Calculated properties

hexagonal LaZnSi (11-20) [#194], 4.2 Å thick film; HSE06 (remark: doubtful: it includes the strain energy of another functional's geometry); surface formation energy 1.25 J/m^2
monoclinic Y6SbTe3S2 (010) [#12], 12.3 Å thick film; PBEsol; surface formation energy 1.03 J/m^2
PtCu2 [P-3m1], (10-10) surface, 9.2 Å film; PBEsol; surface formation energy 1.99 J/m^2
tetragonal PdCu3 (100) [#139], 5.5 Å thick film; HISS+SOC (remark: doubtful: it includes the strain energy of another functional's geometry); surface formation energy 1.42 J/m^2
CoNiSi [Pnma], (001) surface, 7.0 Å film; MACE-MPA-0 (machine-learned potential); surface formation energy 2.28 J/m^2
Cd2HgZn2Se5 [R3m], (11-20) surface, 6.3 Å film; LDA (remark: doubtful: it includes the strain energy of another functional's geometry); surface formation energy 0.42 J/m^2
orthorhombic MgLa2O4 (110) [#64], 12.5 Å thick film; WC (remark: doubtful: it includes the strain energy of another functional's geometry); surface formation energy 1.43 J/m^2
hexagonal VCo3Ni3 (0001) [#176], 10.0 Å thick film; SevenNet-l3i5 (machine-learned potential); surface formation energy 2.05 J/m^2
hexagonal Hf2AsP (11-20) [#194], 7.4 Å thick film; PBEsol; surface formation energy 1.89 J/m^2
tetragonal ZrRuPdGa (100) [#119], 8.4 Å thick film; PBEsol; surface formation energy 2.03 J/m^2
tetragonal Cd2ZnSeTe2 (100) [#119], 4.4 Å thick film; PET-MAD-S 1.6 (machine-learned potential); surface formation energy 0.27 J/m^2
hexagonal Y3Pt2AuZn3 (10-10) [#189], 12.6 Å thick film; HSE06 (remark: doubtful: it includes the strain energy of another functional's geometry); surface formation energy 1.52 J/m^2
monoclinic NiAu2Sn4 (001) [#12], 11.5 Å thick film; PBEsol; surface formation energy 0.98 J/m^2
orthorhombic BaNiGe (010) [#62], 4.2 Å thick film; PBEsol; surface formation energy 1.13 J/m^2
tetragonal ScRuCoP2 (100) [#119], 5.7 Å thick film; r2SCAN; surface formation energy 2.00 J/m^2
orthorhombic MgNiSi (010) [#62], 9.9 Å thick film; HSE12s (remark: doubtful: it includes the strain energy of another functional's geometry); surface formation energy 1.48 J/m^2
orthorhombic TiCoAl (001) [#63], 10.0 Å thick film; EAM (force field); surface formation energy 1.39 J/m^2
monoclinic CuP4 (010) [#14], 9.7 Å thick film; r2SCAN; surface formation energy 0.64 J/m^2
Mg7Sn [I4/mmm], (100) surface, 8.9 Å film; r2SCAN; surface formation energy 0.74 J/m^2
orthorhombic Pt5In (010) [#65], 6.0 Å thick film; optB88-vdW (remark: doubtful: it includes the strain energy of another functional's geometry); surface formation energy 2.08 J/m^2
tetragonal TaNb2Si2 (100) [#127], 10.0 Å thick film; optB88-vdW (remark: doubtful: it includes the strain energy of another functional's geometry); surface formation energy 2.54 J/m^2
orthorhombic BaHOBr (010) [#62], 10.8 Å thick film; r²SCAN+rVV10; surface formation energy 0.46 J/m^2
Ag5Cu4 [P31m], (10-10) surface, 8.3 Å film; HSE06 (remark: doubtful: it includes the strain energy of another functional's geometry); surface formation energy 0.97 J/m^2
tetragonal TiAl (001) [#141], 13.1 Å thick film; PBEsol; surface formation energy 1.83 J/m^2